When 2H-CuO2Y [P63/mmc] is calculated with MN15-L, the strong-absorption edge at α = 10 × 10⁴ cm⁻¹ is 3.035 eV, the power reflection coefficient at 589 nm is 16.21 %, the refractive index at 589 nm is 2.348, the k at 589 nm is 0.000, the refractive index at 193 nm is 2.181 and the k at 193 nm is 0.703.
We ran DFT-HSE06 on FrK2AgAu2P2 [C2/m] and found that its strong-absorption edge at α = 10 × 10⁴ cm⁻¹ is 2.366 eV, its power reflection coefficient at 589 nm is 26.69 %, its refractive index at 589 nm is 3.124, its k at 589 nm is 0.190, its refractive index at 193 nm is 1.275 and its k at 193 nm is 1.201.
We ran DD-RSH-CAM on CsF6KTe [P312] and found that its strong-absorption edge at α = 10 × 10⁴ cm⁻¹ is 8.496 eV, its power reflection coefficient at 589 nm is 2.755 %, its refractive index at 589 nm is 1.398, its k at 589 nm is 0.000, its refractive index at 193 nm is 1.509 and its k at 193 nm is 0.000.
We ran DFT-PBEsol on AlCu2InSSe3 [P1] and found that its strong-absorption edge at α = 10 × 10⁴ cm⁻¹ is 1.675 eV, its power reflection coefficient at 589 nm is 31.27 %, its refractive index at 589 nm is 3.075, its k at 589 nm is 1.137, its refractive index at 193 nm is 2.130 and its k at 193 nm is 2.209.
When F2O3Te2 [P-1] ([100] axis strained uniaxially by +3.6%) is calculated with HSE06+D3(BJ), the strong-absorption edge at α = 10 × 10⁴ cm⁻¹ is 4.960 eV, the power reflection coefficient at 589 nm is 11.52 %, the refractive index at 589 nm is 2.027, the k at 589 nm is 0.000, the refractive index at 193 nm is 2.180 and the k at 193 nm is 1.144.
When GeSi [P-4m2] is calculated with DFT-PBEsol, the strong-absorption edge at α = 10 × 10⁴ cm⁻¹ is 1.851 eV, the power reflection coefficient at 589 nm is 47.96 %, the refractive index at 589 nm is 5.232, the k at 589 nm is 1.175, the refractive index at 193 nm is 0.733 and the k at 193 nm is 2.602.
We ran r2SCAN+D4 on B6NP5 [Pmm2] (+3% biaxial strain parallel to (001)) and found that its strong-absorption edge at α = 10 × 10⁴ cm⁻¹ is 3.693 eV, its power reflection coefficient at 589 nm is 26.64 %, its refractive index at 589 nm is 3.132, its k at 589 nm is 0.060, its refractive index at 193 nm is 3.752 and its k at 193 nm is 3.145.
When Mg2O4Pb [C2/m] is calculated with DFT-r2SCAN, the strong-absorption edge at α = 10 × 10⁴ cm⁻¹ is 3.022 eV, the power reflection coefficient at 589 nm is 16.26 %, the refractive index at 589 nm is 2.349, the k at 589 nm is 0.064, the refractive index at 193 nm is 2.045 and the k at 193 nm is 0.531.
We ran PBE0 on O2Se [Pmc21] (+1.5% biaxial strain parallel to (100)) and found that its strong-absorption edge at α = 10 × 10⁴ cm⁻¹ is 6.380 eV, its power reflection coefficient at 589 nm is 10.18 %, its refractive index at 589 nm is 1.937, its k at 589 nm is 0.000, its refractive index at 193 nm is 3.056 and its k at 193 nm is 0.204. In the lab, unstrained O2Se (P42/mbc) shows a refractive index of 1.76 (at 589 nm).
We ran HSE06+D3 on TiSHBr [R3m] and found that its strong-absorption edge at α = 10 × 10⁴ cm⁻¹ is 2.268 eV, its power reflection coefficient at 589 nm is 30.13 %, its refractive index at 589 nm is 3.433, its k at 589 nm is 0.066, its refractive index at 193 nm is 1.379 and its k at 193 nm is 1.637.
We ran DFT-PBEsol on Cd3S2Se [P63mc] (at 2 GPa) and found that its strong-absorption edge at α = 10 × 10⁴ cm⁻¹ is 2.665 eV, its power reflection coefficient at 589 nm is 22.11 %, its refractive index at 589 nm is 2.740, its k at 589 nm is 0.290, its refractive index at 193 nm is 2.417 and its k at 193 nm is 1.927.
We ran DFT-PBEsol on BaO7Sc4 [Pmn21] (keeping the BaGa4O7 lattice) and found that its strong-absorption edge at α = 10 × 10⁴ cm⁻¹ is 4.702 eV, its power reflection coefficient at 589 nm is 13.45 %, its refractive index at 589 nm is 2.158, its k at 589 nm is 0.000, its refractive index at 193 nm is 2.583 and its k at 193 nm is 1.388.
We ran EV93 on AlH5Na2 [P4/mmm] (+3.6% biaxial strain parallel to (110)) and found that its strong-absorption edge at α = 10 × 10⁴ cm⁻¹ is 5.208 eV, its power reflection coefficient at 589 nm is 6.998 %, its refractive index at 589 nm is 1.719, its k at 589 nm is 0.000, its refractive index at 193 nm is 2.513 and its k at 193 nm is 0.901.
We ran WC on Ni2In-type BaF2 (P = 12 GPa) and found that its strong-absorption edge at α = 10 × 10⁴ cm⁻¹ is 7.244 eV, its power reflection coefficient at 589 nm is 7.628 %, its refractive index at 589 nm is 1.763, its k at 589 nm is 0.000, its refractive index at 193 nm is 2.032 and its k at 193 nm is 0.000. As measured, BaF2 (Fm-3m) at ambient pressure has a refractive index of 1.47 (at 800 nm).
We ran DFT-r2SCAN on Al2NP [Amm2] and found that its strong-absorption edge at α = 10 × 10⁴ cm⁻¹ is 2.737 eV, its power reflection coefficient at 589 nm is 25.24 %, its refractive index at 589 nm is 2.980, its k at 589 nm is 0.324, its refractive index at 193 nm is 2.310 and its k at 193 nm is 2.516.
We ran HSE06+D3 on Br4Si [I-43m] and found that its strong-absorption edge at α = 10 × 10⁴ cm⁻¹ is 6.322 eV, its power reflection coefficient at 589 nm is 5.839 %, its refractive index at 589 nm is 1.637, its k at 589 nm is 0.000, its refractive index at 193 nm is 2.175 and its k at 193 nm is 0.156.
We ran MN12-SX on AsLiSSe [Cm] and found that its strong-absorption edge at α = 10 × 10⁴ cm⁻¹ is 1.047 eV, its power reflection coefficient at 589 nm is 36.59 %, its refractive index at 589 nm is 2.773, its k at 589 nm is 1.805, its refractive index at 193 nm is 2.021 and its k at 193 nm is 1.388.
When AgCa2Cl6Li [R3] (P = 2 GPa) is calculated with HSEsol, the strong-absorption edge at α = 10 × 10⁴ cm⁻¹ is 6.405 eV, the power reflection coefficient at 589 nm is 7.731 %, the refractive index at 589 nm is 1.770, the k at 589 nm is 0.000, the refractive index at 193 nm is 2.318 and the k at 193 nm is 0.160.
We ran rev-vdW-DF2 on MnO8Sn3 [R-3m] and found that its strong-absorption edge at α = 10 × 10⁴ cm⁻¹ is 2.258 eV, its power reflection coefficient at 589 nm is 23.83 %, its refractive index at 589 nm is 2.850, its k at 589 nm is 0.381, its refractive index at 193 nm is 1.564 and its k at 193 nm is 0.870.
When NaCuSe [Cmme] is calculated with TM, the strong-absorption edge at α = 10 × 10⁴ cm⁻¹ is 2.832 eV, the power reflection coefficient at 589 nm is 21.44 %, the refractive index at 589 nm is 2.725, the k at 589 nm is 0.004, the refractive index at 193 nm is 1.424 and the k at 193 nm is 1.417.